Task: estimate the harmonic transition-state theory on RPBE//rev-vdW-DF2 result for the CHC(O)O + O → CC(O)O + OH reaction with all species adsorbed on Rh(100).
Answer: log10 of the site-normalized forward rate constant in s⁻¹ at unit coverages, 200 °C 4.7, log10 of the site-normalized forward rate constant in s⁻¹ at unit coverages, 300 °C 6.1, log10 of the site-normalized forward rate constant in s⁻¹ at unit coverages, 400 °C 7.1 and log10 of the reverse rate constant in s⁻¹ at 300 °C, per site at unit coverages 4.1

Task: estimate the harmonic transition-state theory on RPBE//rev-vdW-DF2 result for the reaction Ni(PF<sub>3</sub>)<sub>4</sub>* → Ni(PF<sub>3</sub>)<sub>3</sub>* + PF<sub>3</sub>* on Al/Ni-terminated NiAl(110) precovered with 4.9 C<sub>2</sub>H<sub>5</sub> per nm² (cell cross-section 1.64 nm^2) (remark: no saddle was found on the path; may be too fast, as any rise to the separated fragments isn't counted).
Answer: log10 γ (reaction probability per gas-phase collision with the surface, no blocking by the layer, 300 °C) -17.7

Task: estimate the HSE06 result for the F<sub>O</sub>-Al<sub>Sn</sub> associate in rutile SnO<sub>2</sub> (P4<sub>2</sub>/mnm) (charge +1, spin 1/2, about Cs symmetry, nucleus: Sn with 6 O at 2.02 to 2.24 Å, 2.24 Å from the atom with the most spin) (remark: the isotropic part lacks core polarization).
Answer: a<sub>iso</sub>(¹¹⁹Sn) 84.5 MHz and axial component b of the tin-119 hyperfine tensor (A∥ = A<sub>iso</sub> + 2b) 4.62 MHz

Q: What does HSE06 give for interstitial O near the interface of HfO2 on Ge(001) (5.9 Å into the amorphous HfO2 from interface 1, the upper (001) face of Ge against HfO2, bonded to 3 Hf + 1 O at charge 0, bonded to 3 Hf at charge -2) (remark: one site in one model)?
A: The integrated spin density in charge state -1 is 1 μ_B, the nearest-neighbor distance of the O atom, to Hf, charge state -1 is 2.104 Å, the intrinsic atomic orbital charge, O atom, q = -1 is -0.64 e and the highest Hirshfeld atomic spin density, on O, q = -1 is 0.52 μ_B.

Task: estimate the r2SCAN result for the B<sub>N</sub>-B<sub>N</sub> associate in hexagonal BN (at the measured lattice, charge 0, atom: B with 2 N at 1.45 to 1.48 Å and 1 B at 1.76 Å, bonded to the defect's own B).
Answer: net Bader charge on B in the ground state 1.61 e and defect-induced change in the Bader charge on boron -0.61 e

Q: What does r2SCAN with HSE06 band edges give for Cu<sub>i</sub> in Zn<sub>3</sub>MgSe<sub>4</sub> (P-43m) (chemically ordered alloy, growth conditions giving the lowest formation energy, Δμ(Cu) = 0 eV with respect to elemental Cu) (remark: a lower state may be missing; the defect may not keep this charge in a larger cell; not checked against measurements)?
A: The E<sub>form</sub> at the VBM (q = +2) is 0.47 eV.

Task: estimate the PBEsol result for Cl at a vacancy of Al near Al on Cu's site in CuAl (C2/m) (replacing one 2a Cu atom, cell with β = 125°) (remark: not checked against measurements).
Answer: formation energy relative to that of off-center Cl on Cu's site, at the 2a Cu site -0.25 eV

Q: What does HSE06 give for the N<sub>O</sub>-F<sub>O</sub> associate in ferroelectric orthorhombic HfO<sub>2</sub> (charge +1, spin 1/2, on the O site with 3 Hf at a mean 2.10 Å and the O site with 3 Hf at a mean 2.10 Å, about C1 symmetry, nucleus: Hf with 5 O at 2.03 to 2.20 Å, 1 N at 2.16 Å and 1 F at 2.34 Å, 2.16 Å from the atom with the most spin) (remark: the electron may be partly the host's own; the isotropic part lacks core polarization)?
A: The smallest-magnitude principal value of the ¹⁷⁷Hf hyperfine tensor is -15.7 MHz, the intermediate-magnitude principal value of the ¹⁷⁷Hf hyperfine tensor is -16.8 MHz and the largest-magnitude principal value of the ¹⁷⁷Hf hyperfine tensor is -18.6 MHz.

Task: estimate the HSE06 on r2SCAN geometries result for a Zn atom (bonded to 4 O; 3.41 Å from the defect) at an O vacancy with one H 3.4 Å away (charge -1; as H on metal; the missing O was bonded to 3 In and 1 Zn; the metals nearest to the vacant site are In at 1.7 Å, In at 2.0 Å, In at 2.4 Å, In at 2.5 Å and Zn at 3.7 Å) in amorphous In-Zn-O with In:Zn = 5:1 (remark: such values missed their lab check; a learned potential made the glass; the structure isn't a minimum in HSE06; it may ionize in a larger cell; metals trap two of the electrons, and in HSE06 such forms are almost never as stable as charge +1).
Answer: ⁶⁷Zn quadrupolar coupling constant C_Q 23.1 MHz

Q: What does HISS give for amorphous indium zinc oxide (1:1 In:Zn) with one O replaced by F (oxygen site, original nearest neighbors: Zn 1.97 Å, In 2.17 Å, In 2.17 Å, In 2.22 Å) (remark: a learned potential made the glass; not checked against measurements; one site in one model)?
A: The energy change on filling the oxygen vacancy from ½F<sub>2</sub> (charge +2 before and +1 after, Fermi level at the conduction band edge, negative if favourable) is -5.95 eV.

Task: estimate the harmonic transition-state theory on rev-vdW-DF2 result for cyclo[C(O)CCH<sub>2</sub>CHCCCH<sub>2</sub>CH<sub>2</sub>]* + * → cyclo[C(O)CCHCHCCCH<sub>2</sub>CH<sub>2</sub>]* + H* over Ir(100) (remark: this method missed its lab check on barriers).
Answer: base-10 logarithm of the forward reaction rate constant in s⁻¹ at 200 °C 7.6, base-10 logarithm of the forward reaction rate constant in s⁻¹ at 300 °C 8.6, base-10 logarithm of the forward reaction rate constant in s⁻¹ at 400 °C 9.4 and log10 of the reverse rate constant in s⁻¹ at 300 °C, per site at unit coverages 6.2

Task: estimate the HSE06 on r2SCAN geometries result for an O atom (bonded to 4 Zn; 3.88 Å from the defect) at interstitial H (charge -1; as a hydroxyl; nearest metals Zn at 2.4 Å, Zn at 2.6 Å, Zn at 2.7 Å, Zn at 2.9 Å and Zn at 3.0 Å) in amorphous In-Zn-O with In:Zn = 1:5 (remark: such values missed their lab check; a learned potential made the glass; it may ionize in a larger cell; metals trap two of the electrons, and in HSE06 such forms are almost never as stable as charge +1).
Answer: nuclear quadrupole coupling constant C_Q of ¹⁷O -2.00 MHz

Task: estimate the r2SCAN on r2SCAN+rVV10 geometries result for reacted XeF2 (split into Xe (on Si) and 2 × F (on Si)) on beta-Si<sub>3</sub>N<sub>4</sub> (0001) (clean surface) (surface concentration Γ = 0.67 nm⁻²) (remark: the surface is metastable, as it has a lower form; other products may be lower).
Answer: ΔE<sub>vac</sub> relative to the adsorbate-free surface -0.07 eV

Task: estimate the r2SCAN result for the substitutional Co-Ti pair (both on Cu sites) in Cu (Fm-3m) (108-site supercell, pair separation 4.39 Å, lattice-site separation 4.37 Å, 2 common host neighbors).
Answer: change in relaxation volume upon pair formation -0.2 Å³, maximum host-atom displacement 0.04 Å, net Bader charge of cobalt 0.19 e, minimum Co-Cu distance 2.52 Å, off-center displacement of Co 0.01 Å and net Bader charge of titanium 1.39 e

Q: What does rev-vdW-DF2 give for the band of the Si-O stretch of OH bonded to Si (the higher in wavenumber of 2 such; 3 modes per cell) at the reacting site before the step O-H* + HfCl4 → O-HfCl3* + HCl on α-quartz SiO2(10-10) with 7.6 vicinal silanols per nm² (1.3 nm² cell) (remark: not checked against measurements)?
A: The integrated IR absorption intensity per cell, polarised along the surface normal is 290 km/mol.

Task: estimate the HSE06 result for V_O near the a-SiO<sub>2</sub>/β-Ga<sub>2</sub>O<sub>3</sub>(-201) interface (1.0 Å into the β-Ga2O3 from interface 1, at a site bonded to 3 Ga + 1 Si) (remark: one site in one model; not converged with the cell's size; this method missed its lab check).
Answer: effective correlation energy U_eff at charge state +1 -0.51 eV